First-principles data

- Al4PtNi in Cmmm: DFT (LDA) (remark: doubtful: it includes the strain energy of another functional's geometry) heat of formation -0.52 eV/atom